Relaxed structures from a DFT study of these cases:
- solid Ta(iPr-guan)(C5Me5)(NtBu); molecular crystal
- gaseous Ta(iPr-guan)(C5Me5)(NtBu)

They can include metastable forms, forms that only their symmetry keeps from distorting, and reference structures, such as a clean host or a free molecule. Many lattices were held, and may come from another functional.

The crystal (TaC23H44N4, net moment 4 μB), relaxed in rev-vdW-DF2 with the lattice free:
{"group": "P2_1/c", "cell": {"a": 9.406, "b": 14.978, "c": 18.914, "beta": 111.21}, "sites": [["C", "4e", 0.0104, 0.1852, 0.1171], ["C", "4e", 0.031, 0.241, 0.6684], ["C", "4e", 0.0467, 0.652, 0.8514], ["C", "4e", 0.0856, 0.1096, 0.1611], ["C", "4e", 0.0897, 0.0162, 0.1341], ["C", "4e", 0.0912, 0.6863, 0.4649], ["C", "4e", 0.1218, 0.2291, 0.2438], ["C", "4e", 0.1312, 0.1052, 0.4858], ["C", "4e", 0.1402, 0.2215, 0.8156], ["C", "4e", 0.1542, 0.136, 0.2382], ["C", "4e", 0.1968, 0.6011, 0.2594], ["C", "4e", 0.2388, 0.0735, 0.3013], ["C", "4e", 0.2472, 0.1071, 0.0007], ["C", "4e", 0.2813, 0.1026, 0.5554], ["C", "4e", 0.2915, 0.6913, 0.6945], ["C", "4e", 0.2936, 0.0121, 0.5958], ["C", "4e", 0.3769, 0.724, 0.1872], ["C", "4e", 0.3788, 0.0221, 0.8041], ["C", "4e", 0.3973, 0.0845, 0.0643], ["C", "4e", 0.417, 0.1129, 0.5286], ["C", "4e", 0.4551, 0.7391, 0.1301], ["C", "4e", 0.469, 0.6231, 0.4542], ["C", "4e", 0.4769, 0.6291, 0.3019], ["H", "4e", 0.0202, 0.0086, 0.0737], ["H", "4e", 0.0235, 0.0978, 0.6834], ["H", "4e", 0.0327, 0.0963, 0.5035], ["H", "4e", 0.0435, 0.2358, 0.8341], ["H", "4e", 0.0444, 0.5311, 0.6657], ["H", "4e", 0.0697, 0.7448, 0.495], ["H", "4e", 0.0713, 0.6349, 0.9112], ["H", "4e", 0.0764, 0.6263, 0.4951], ["H", "4e", 0.1191, 0.1698, 0.4563], ["H", "4e", 0.1278, 0.5783, 0.2015], ["H", "4e", 0.1283, 0.0515, 0.4452], ["H", "4e", 0.1426, 0.1488, 0.808], ["H", "4e", 0.1443, 0.5742, 0.2987], ["H", "4e", 0.15, 0.0797, 0.0127], ["H", "4e", 0.1567, 0.652, 0.8424], ["H", "4e", 0.167, 0.0154, 0.3023], ["H", "4e", 0.1907, 0.674, 0.2618], ["H", "4e", 0.1962, 0.0033, 0.6145], ["H", "4e", 0.2072, 0.5049, 0.643], ["H", "4e", 0.209, 0.6705, 0.6389], ["H", "4e", 0.212, 0.6886, 0.4704], ["H", "4e", 0.2298, 0.7008, 0.7335], ["H", "4e", 0.2323, 0.1801, 0.9946], ["H", "4e", 0.2449, 0.2402, 0.8627], ["H", "4e", 0.2455, 0.0787, 0.9466], ["H", "4e", 0.2723, 0.106, 0.357], ["H", "4e", 0.2939, 0.5439, 0.0578], ["H", "4e", 0.2946, 0.6687, 0.1657], ["H", "4e", 0.3098, 0.0641, 0.7557], ["H", "4e", 0.3431, 0.0464, 0.2952], ["H", "4e", 0.3474, 0.0387, 0.8537], ["H", "4e", 0.3577, 0.5984, 0.4157], ["H", "4e", 0.3714, 0.7407, 0.5747], ["H", "4e", 0.3741, 0.6369, 0.7179], ["H", "4e", 0.3995, 0.0091, 0.6462], ["H", "4e", 0.4077, 0.0107, 0.0664], ["H", "4e", 0.4088, 0.1769, 0.4986], ["H", "4e", 0.4193, 0.0583, 0.4899], ["H", "4e", 0.4587, 0.2077, 0.8494], ["H", "4e", 0.4692, 0.6966, 0.4497], ["H", "4e", 0.4747, 0.6124, 0.9222], ["H", "4e", 0.48, 0.6055, 0.5125], ["H", "4e", 0.4881, 0.178, 0.378], ["H", "4e", 0.499, 0.0392, 0.8172], ["N", "4e", 0.2853, 0.1744, 0.6064], ["N", "4e", 0.3545, 0.5714, 0.2835], ["N", "4e", 0.3934, 0.1186, 0.1365], ["N", "4e", 0.4883, 0.7, 0.2612], ["Ta", "4e", 0.2768, 0.2308, 0.1644]]}

A free molecule (23 C, 44 H, 4 N and 1 Ta atoms, net moment 1 μB), relaxed in rev-vdW-DF2:
72
pbc="F F F"
H -3.131 2.863 2.375
H -2.224 4.239 1.683
H -1.354 2.801 2.306
H -3.509 2.216 -1.235
H -3.823 3.716 -0.321
H -4.429 2.156 0.307
H -2.201 -0.967 1.91
H -3.145 0.544 1.95
H -3.984 -1.014 1.748
H -3.836 -2.305 -0.352
H -2.051 -2.341 -0.243
H -2.846 -1.744 -1.727
H 2.25 2.771 -0.925
H 1.964 4.455 -0.411
H 0.874 3.687 -1.6
H 0.806 2.497 2.572
H 1.943 3.754 1.999
H 2.182 2.034 1.554
H 2.866 -2.49 2.11
H 2.63 -2.208 3.857
H 2.92 -0.828 2.755
H 0.811 0.242 3.68
H -0.753 -0.608 3.574
H 0.496 -1.182 4.717
H -0.847 -2.947 2.516
H 0.408 -3.523 3.654
H 0.646 -3.694 1.889
H -1.699 -0.019 -3.236
H -1.587 -1.751 -3.635
H -0.774 -0.551 -4.66
H 0.511 -4.071 -2.741
H -1.041 -3.383 -2.212
H 0.157 -3.894 -1.009
H 1.975 2.056 -3.209
H 0.2 1.958 -3.216
H 1.134 1.219 -4.529
H 2.306 -3.408 -0.172
H 3.56 -2.155 -0.106
H 3.461 -3.236 -1.515
H 4.335 -0.11 -2.414
H 4.03 0.062 -0.67
H 3.571 1.363 -1.783
H -3.796 0.16 -0.456
H -0.178 3.777 0.633
N 0.664 -1.054 1.333
N -2.323 2.495 0.466
N -1.684 0.332 -0.441
N -0.062 1.752 0.104
C -2.247 3.138 1.767
C -3.587 2.641 -0.227
C -3.075 -0.449 1.484
C -2.913 -1.774 -0.631
C 1.471 3.512 -0.694
C 1.428 2.82 1.723
C 2.426 -1.807 2.85
C 0.329 -0.747 3.717
C 0.239 -3.041 2.677
C -1.026 -0.807 -3.616
C 0.035 -3.412 -1.991
C 1.125 1.401 -3.44
C 2.86 -2.674 -0.775
C 3.613 0.271 -1.666
C -2.917 -0.367 -0.04
C 0.593 3.008 0.453
C 0.911 -1.655 2.615
C -1.382 1.559 0.052
C 0.22 -0.919 -2.792
C 0.653 -2.046 -2.019
C 1.201 0.102 -2.697
C 1.938 -1.715 -1.463
C 2.268 -0.368 -1.854
Ta 0.415 -0.337 -0.308

A free molecule (23 C, 44 H, 4 N and 1 Ta atoms, net moment 1 μB), relaxed in rev-vdW-DF2:
72
pbc="F F F"
H 1.623 -3.418 3.283
H 0.07 -2.881 2.607
H 0.562 -2.356 4.254
H 3.294 -0.223 2.658
H 3.655 -1.98 2.726
H 2.981 -1.14 4.154
H -2.525 1.238 2.158
H -2.919 -0.383 1.543
H -3.252 0.033 3.254
H 0.398 0.134 4.291
H -1.27 0.386 4.871
H -0.53 1.551 3.739
H 2.411 -0.402 -2.087
H 4.075 -0.975 -1.763
H 3.547 0.624 -1.168
H 1.498 -2.546 -1.016
H 2.044 -3.037 0.609
H 3.189 -3.078 -0.757
H -3.579 -1.485 -1.482
H -3.534 -2.614 -2.872
H -3.046 -0.908 -3.085
H -0.768 -1.564 -3.977
H 0.257 -2.707 -3.072
H -1.24 -3.286 -3.862
H -0.55 -3.637 -0.827
H -2.059 -4.219 -1.593
H -2.13 -3.123 -0.178
H 0.431 3.058 2.161
H -1.341 3.18 2.068
H -0.326 4.525 1.513
H -3.304 3.601 -0.784
H -3.121 2.749 0.762
H -3.577 1.847 -0.695
H 2.943 2.866 -0.913
H 2.482 2.429 0.745
H 2.25 4.096 0.164
H -2.806 1.391 -2.873
H -1.333 1.024 -3.792
H -1.956 2.691 -3.74
H 1.262 2.993 -3.724
H 1.04 1.231 -3.755
H 2.387 1.936 -2.843
H -1.275 -1.367 3.142
H 3.595 -1.056 0.654
N -0.948 -1.03 -1.335
N 1.593 -1.439 2.616
N -0.278 -0.262 1.646
N 1.632 -0.274 0.501
C 0.919 -2.568 3.227
C 2.952 -1.188 3.05
C -2.549 0.171 2.419
C -0.604 0.484 3.999
C 3.226 -0.412 -1.345
C 2.347 -2.522 -0.315
C -3.023 -1.762 -2.392
C -0.784 -2.444 -3.315
C -1.578 -3.356 -1.102
C -0.405 3.423 1.545
C -2.944 2.664 -0.319
C 2.191 3.034 -0.13
C -1.811 1.772 -3.142
C 1.331 2.075 -3.111
C -1.157 -0.317 2.813
C 2.744 -1.063 -0.052
C -1.57 -2.122 -2.029
C 0.997 -0.67 1.629
C -0.368 2.85 0.161
C -1.494 2.444 -0.636
C 0.813 2.693 -0.61
C -0.985 2.058 -1.925
C 0.45 2.181 -1.902
Ta -0.25 0.38 -0.444
